Calculated properties

Within ωB97M-V//ωB97X-D3(BJ), the gas-phase ion-pair formation e⁻ + SnMe3(OCH2CF3) → SnMe2(OCH2CF3)⁺ + CH3⁻ + e⁻ (remark: not checked against measurements) is found to have a minimum energy thermochemically required for the reaction at 0 K of 9.44 eV.
Within LAK ΔSCF on r2SCAN geometries, a Ga atom (with a share of the trapped electrons; neighbours O at 1.84, 1.84, 1.86 and 1.89 Å; nearest metal Ga at 2.70 Å; 2.25 Å from the defect) at an O vacancy (charge 0; the missing O was bonded to 1 In, 1 Ga and 2 Zn; nearest metals In at 1.9 Å, Zn at 2.0 Å, Zn at 2.2 Å, Ga at 2.3 Å and Zn at 3.6 Å) in amorphous InGaZnO4 with a low mass density of 5.53 g cm⁻³ (remark: not checked against measurements; a learned potential made the glass) is found to have an EB(Ga 2p) − ⟨EB(Ga 2p, defect-free film)⟩ of -0.07 eV.
A freestanding 1.43-nm-thick (111)-oriented thin film of Au (Fm-3m) (d = 6 ML, current parallel to [10-1], T = 300 K) was studied in RPBE on rescaled r2SCAN geometries (remark: not checked against measurements), where its Sharvin conductance per width GSh/W at a Fermi-level offset of -0.2 eV equals 16.2 G₀/nm, its Sharvin conductance per width GSh/W at a Fermi-level offset of -0.1 eV equals 16.5 G₀/nm, its Sharvin conductance per width GSh/W at a Fermi-level offset of +0.1 eV equals 16.6 G₀/nm and its Sharvin conductance per width GSh/W at a Fermi-level offset of +0.2 eV equals 16.8 G₀/nm.
Within B3LYP-D4/C-PCM, the second intermediate in the aqueous cleavage of the Si-N bond of Si(NH2)3-N(CH3)2 (a cluster model of SiCN) by acid hydrolysis with H3O⁺ (3 further explicit waters, etchant at 1 mol/L, associative path; at this point: adduct) is found to have a Si–N distance to the leaving group of 1.996 angstrom, a d(Si–O) of the new bond of 1.661 angstrom and an angle subtended at the central atom by the added group and the leaving group of 89 °.
The reaction Ru(tmm)(CO)3 → Ru(tmm)(CO)2* + CO* (Ru(tmm)(CO)3 = tricarbonyl(trimethylenemethane)ruthenium) at a full inhibitor layer of ethanol (bound by EtOH → C2H5O* + ½ H2; 4.7 per nm²) on bare Cu(111) (1.48 nm² cell, gas at 10 Pa) was studied in transition-state theory on r2SCAN+rVV10 (remark: not checked against measurements; the inhibitors move aside, over an unknown barrier; the product can fall back, so it assumes a further step that takes 1 s; the top may be a constrained point on the way into the layer; with estimated vibrations), where its log10 of the net rate per site in s⁻¹ at 150 °C, for this reaction in the absence of competing ones equals -15.7, its log10 of the net rate per site in s⁻¹ at 250 °C, for this reaction in the absence of competing ones equals -15.2 and its log10 of the net rate per site in s⁻¹ at 350 °C, for this reaction in the absence of competing ones equals -14.9.
Mg2Ni3P (R-3m) was studied in r²SCAN (remark: not checked against measurements), where its ρλ along the a axis at constant λ equals 16.7 ×10⁻¹⁶ Ω m², its product of bulk resistivity and electron mean free path for current along c, with constant mean free path equals 5.99 ×10⁻¹⁶ Ω m² and its orientation-averaged ρ₀λ figure of merit in the constant-mean-free-path approximation equals 10.4 ×10⁻¹⁶ Ω m².
Within transition-state theory on ωB97M-V//r2SCAN+rVV10 with a CCSD(T) cluster correction, the reaction Cl* + H* → HCl(g) (recombinative desorption) with one atom from each of two neighbouring top atoms that aren't dimerised (GeH-Cl and GeH-H) on otherwise hydrogen-terminated Si(001) 2x1 surface (A = 2.36 nm² per surface cell) (remark: r2SCAN+rVV10 missed its lab check on barriers; a higher saddle may lie on the way; a lower path may exist; the surface rearranged as it relaxed) is found to have a common logarithm of the reaction rate constant over the barrier (s⁻¹) at T = 400 °C of -1.2, a common logarithm of the reaction rate constant over the barrier (s⁻¹) at T = 600 °C of 2.1, a common logarithm of the reaction rate constant over the barrier (s⁻¹) at T = 800 °C of 4.1 and a common logarithm of the reaction rate constant over the barrier (s⁻¹) at T = 1000 °C of 5.5.
The reaction SiH4(g) → SiH3* + H* (dissociative adsorption; SiH3 goes to the C atom and H to the Si atom) at an atom of a step's edge and the lower terrace's nearest (bare C and bare Si) on otherwise H-terminated 4H-SiC(0001) with bilayer steps (A = 2.62 nm² per surface cell) was studied in r2SCAN+rVV10, where its zero-point vibrational contribution to the activation energy out of the adsorbed precursor state equals -0.01 eV, its ZPE(TS) − ZPE(separated reactants) equals 0.01 eV, its ZPE correction to the adsorption energy of the unreacted adsorbed state equals 0.02 eV and its change in the product's energy relative to the separated reactants on including ZPE equals 0.15 eV.
Within RPBE//rev-vdW-DF2, NO(ads) on W(110) (in-plane cell area 1.14 nm²) is found to have a mean energy of adsorption per adsorbed species at 7.0 nm⁻² (more negative = stronger binding, zero = unbound) of -2.74 eV, a mean energy of adsorption per adsorbed species at 8.8 nm⁻² (more negative = stronger binding, zero = unbound) of -2.50 eV, a mean energy of adsorption per adsorbed species at 10.5 nm⁻² (more negative = stronger binding, zero = unbound) of -2.16 eV, a mean energy of adsorption per adsorbed species at 14.1 nm⁻² (more negative = stronger binding, zero = unbound) of -1.82 eV and a mean energy of adsorption per adsorbed species at 15.8 nm⁻² (more negative = stronger binding, zero = unbound) of -1.47 eV.
A surface Al atom (bonded to 6 Ni and 4 Al, and to N of the adsorbate; 0.1 Å above the adsorbate-free surface's top heavy atom) beside intact adsorbed N2O on bare NiAl(110) (coverage 1.08 per nm²) was studied in r2SCAN on r2SCAN+rVV10 geometries (remark: at best metastable, as a reacted form is lower), where its Al Bader charge (ground state) equals 1.85 e and its Al Bader charge (core-hole state, incl. hole charge) equals 0.58 e.
Within RPBE ΔSCF on r2SCAN+rVV10 geometries, an Al atom (in C3H9AlN; bonded to N, and to 3 Ir of the surface) of reacted AlH3(NMe3) (split into C3H9AlN (on Ir) and 3 × H (on Ir)) on pristine iridium (111) substrate (adsorption density 0.98 nm⁻²) (remark: not checked against measurements; other products may be lower) is found to have a core-level Al 2p3/2 binding-energy shift (relative to Al bonded to 3 H and N in gaseous AlH3(NMe3), after adding the adsorbate-free surface's work function) of 0.52 eV.
Y2Ni2In (Cmmm) (axis convention c < a < b) was studied in r²SCAN, where its unit-cell parameter a equals 3.866 angstrom, its unit-cell parameter b equals 14.208 angstrom and its cell length c equals 3.702 angstrom.
the reaction Ti(CH3NCH2)* → Ti* + CH3NCH2* on Si/Ti-terminated Ti5Si3(0001) was studied in harmonic transition-state theory on rev-vdW-DF2 (remark: this method missed its lab check on barriers), where its base-10 logarithm of the forward reaction rate constant in s⁻¹ at 200 °C equals 6.2, its base-10 logarithm of the forward reaction rate constant in s⁻¹ at 300 °C equals 7.4 and its base-10 logarithm of the forward reaction rate constant in s⁻¹ at 400 °C equals 8.2.
thiophene adsorbed on bare Ge(100), with buckled dimers (p(2×2)) (associative (non-dissociative) adsorption at 0.78 nm⁻²) was studied in HSE06-D3//r2SCAN+rVV10 (remark: the same calculation in r2SCAN+rVV10 missed its lab check), where its adsorption energy, defined as E(adsorbate/surface) − E(surface) − E(free adsorbate) equals -1.27 eV.
Scandium on the hafnium site (ScHf) in baddeleyite-type HfO2 (charge 0, spin 1/2, about C1 symmetry, nucleus: O with 2 Hf at 2.14 to 2.23 Å and 1 Sc at 2.19 Å, with the most spin) was studied in HSE06 (remark: a lower, rearranged state exists), where its ¹⁷O HFC principal value Aii (lowest in magnitude) equals 77.2 MHz, its ¹⁷O HFC principal value Aii (second largest in magnitude) equals 77.8 MHz, its largest-magnitude principal value of the ¹⁷O hyperfine tensor equals -288 MHz and its core-polarization contribution to the ¹⁷O isotropic hyperfine coupling constant equals 103 MHz.
Within HSE06-D3(BJ)//r2SCAN+rVV10, the reaction [C4H7O2]* + HfCl4 → Cl* + [C4H7O2]HfCl3 at a full inhibitor layer of butanoic acid (bound by nPrCOOH + OH* → C4H7O2* + H2O; 3.4 per nm²) on a-SiO2 (4.1 OH/nm²) (A = 1.45 nm² per cell) (remark: not checked against measurements; one patch of a glass that a learned potential made; the slab has a lower form) is found to have a reaction energy from the separated reactants to the adsorbed products of -1.27 eV.